DFT results

MACE-MPA-0 (machine-learned potential) run on monoclinic ordered SrAs1.5P1.5 (Cm, monoclinic) finished: transverse speed of sound in a polycrystal = 2.404 km/s, elastic Debye temperature = 276.9 K
r2SCAN+SOC run on tetragonal Sc4Ge2O (I4/mmm, tetragonal), substitutional Si on the Ge site (Si_Ge), 1 out of 10 finished: density of states within about 0.4 eV of the Fermi level = 0.750 states/eV per atom
HSE06 run on monoclinic Cs3RbCd2Pb2 (Pm, monoclinic) finished: energy of mixing from Cs2CdPb and Rb2CdPb in the Cmcm structure = 1.855 meV/atom
r2SCAN run on RhO2 (Pa-3), (111) surface, 8.3 Å film finished: calculated band gap = 0.00 eV